Simulation summary

According to rev-vdW-DF2 on r2SCAN+rVV10 geometries, one He atom in amorphous Ta3N5 (at one cell's bottleneck, in a ring of 4 Ta and 4 N atoms, centred 1.84 Å from the nearest atom of the undisturbed glass, closest contact He to N 2.04 Å) (remark: not checked against measurements; a learned potential made the glass; bonds of the glass change) has a permeation energy barrier ΔE_perm (top of the easiest pathway through the glass, with the free gas as zero) of 1.86 eV and a diffusion energy barrier ΔE_diff (top of the easiest pathway through the glass, with the lowest-energy site as zero) of 1.57 eV.
At the LAK on r2SCAN geometries level, InSb (F-43m) with C on 1.56% of the In sites (2.3×10²⁰ cm⁻³) (periodic array of neutral dopants, at the undoped r2SCAN+rVV10 lattice, no spin-orbit coupling) (remark: not checked against measurements) shows a conduction band velocity renormalization v/v_undoped at the nominal Fermi level for one electron per dopant (corrected for Brillouin-zone folding) of 0.83, a spectral weight retained by the unfolded CB at the energy that one electron per dopant would fill it to of 87 %, a C-projected weight of the conduction band at the EF expected for one electron per dopant of 1.9 % and a replaced-atom character of the undoped conduction band at the energy corresponding to a filling of one electron per dopant of 0.8 %.
At the TASK on r2SCAN geometries level, InAlP2 (P-4m2) with Si on 3.12% of the Al sites (3.4×10²⁰ cm⁻³) (ordered alloy, periodic array of neutral dopants, at the undoped r2SCAN lattice, no spin-orbit coupling) (remark: not checked against measurements) shows a dopant-induced VB edge shift (host-core reference) of -0.012 eV, a spectral weight PKm(k) of the valence band edge state of 99 %, a Si character of the VBM of 0.1 %, a doping-induced conduction band edge shift (aligned at the host cores) of -0.076 eV, a spectral weight retained by the conduction band edge of 79 % and a projection of the CBM state onto Si of 3.8 %.
At the r2SCAN meta-GGA level, vacancy-assisted magnesium migration in trigonal diniobium nitride (Nb2N) in P-31m, trigonal (on Nb's site, paired with a vacancy of Nb) (remark: not checked against measurements) shows a solute–vacancy binding enthalpy at 0 K (positive when the pair is bound) of 0.06 eV.
According to RPBE//rev-vdW-DF2, the reaction CH2CH2I* + O* → CH2ICH* + OH* on the W(110) surface (remark: the path's real top is probably higher; only an estimate, as no saddle converged; the top lies below the separated reactants or products) has an activation energy relative to the separately adsorbed reactants of 0.73 eV.
At the HSE06-D3(BJ)//r2SCAN+rVV10 level, the reaction O-H* + SiMe4 → O-SiMe3* + CH4 (first ligand exchange) on amorphous SiO2 with a surface OH density of 4.1 nm⁻² (1.45 nm² cell) (remark: not checked against measurements; one patch of a glass that a learned potential made; the reference surface relaxed to a lower form) shows a pre-reaction adsorption energy (negative = energetically favorable) of -0.71 eV, an overall reaction energy ΔE (isolated reactants → isolated products) of -1.52 eV, an overall reaction energy at the most favourable site found (isolated reactants → isolated products) of -1.61 eV, an E(adsorbed products before desorption) − E(separated reactants) of -1.79 eV and an energy change on desorption of the product molecule (adsorbed → gas) of 0.27 eV.
According to a mean-field microkinetic model on r2SCAN+rVV10//rev-vdW-DF2 (worse than guessing on published processes), thermal ALD of HfN on Hf/N-terminated HfN(100) using HfI4 and then NH3 (doses: 10 Pa for 2 s then 100 Pa for 10 s, with 5 s purges) (remark: this model missed its lab check; the model lacks some of a nitride's states, so a lack of growth may be false; saturation is unsure, as dense layers rebuild the surface; no growth of HfN; that may be false, as this functional puts deposition too far uphill) has a net Hf deposition per ALD cycle at 400 °C of 0.0091 atoms/nm² and a net N deposition per ALD cycle at 400 °C of 0.012 atoms/nm².
At the HSE06 ΔSCF on r2SCAN+rVV10 geometries level, an O atom (in AlClHO; bonded to H and Al; accepting an H bond from O) of the adsorbed product of the step O-AlMeCl* + H2O → O-AlCl(OH)* + CH4 (earlier: AlMe2Cl monomer binds at O-H and loses Me as CH4) on (0001) face of hexagonal-phase La2O3 after hydroxylation, with OH at an areal density of 10.0 nm⁻² (coverage 0.83 per nm²) (remark: not checked against measurements; one of several forms of this termination; the surface is metastable, as it has a lower form; the product may have lower forms; a little less sure, as it converged slowly) shows a ΔBE(O 1s) vs. gas-phase H2O (reference O bonded to 2 H) of -4.33 eV.